- (101̄0) trigonal Sn₂CdNi surface (space group P3̄m1), 7.3-Å-thick slab: PET-OMat-S (machine-learned potential) surface formation energy 0.63 J m⁻²
- (100) monoclinic ordered NaCl₀.₆Br₀.₄ surface (space group C2/m), 13.6-Å-thick slab: DFT (PBEsol) surface formation energy 0.22 J m⁻²
- chalcopyrite BeSiAs2 (space group I-42d), (110) surface, 7.5 Å film: LAK (remark: doubtful: it includes the strain energy of another functional's geometry) surface formation energy 1.01 J m⁻²
- (112̄0) hcp Cu surface, 5.1-Å-thick slab: EAM (force field) surface formation energy 2.11 J m⁻² [experiment: Cu (Fm-3m): mean surface energy 1.7 J/m² (solid-vapor)]
- (001) orthorhombic NiTiSi surface (space group Pnma), 3.5-Å-thick slab: DFT (PBE) surface formation energy 2.29 J m⁻²
- (110) B2 TiCo surface, 16.9-Å-thick slab: MEAM (force field) surface formation energy 2.78 J m⁻²
- (100) tetragonal CoMnCaP₂ surface (space group I4̄m2), 3.8-Å-thick slab: PET-OMat-S (machine-learned potential) surface formation energy 1.40 J m⁻²
- (100) orthorhombic GeC₃ surface (space group Imm2), 4.2-Å-thick slab: DFT (PBEsol) surface formation energy 1.11 J m⁻²
- (112̄0) hexagonal NbS surface (space group P6̄m2), 8.2-Å-thick slab: MS2 (remark: doubtful: it includes the strain energy of another functional's geometry) surface formation energy 1.38 J m⁻²
- (001) orthorhombic Ti₂WNbO₈ surface (space group Immm), 10.2-Å-thick slab: DFT (r2SCAN) surface formation energy 0.89 J m⁻²
- (110) tetragonal ordered Ta₀.₅Nb₀.₅C surface (space group P4/mmm), 8.9-Å-thick slab: PET-MAD-S 1.6 (machine-learned potential) surface formation energy 1.45 J m⁻²
- Ti2SiSn (space group Pmn21), (100) surface, 5.7 Å film: DFT (PBE) surface formation energy 1.42 J m⁻²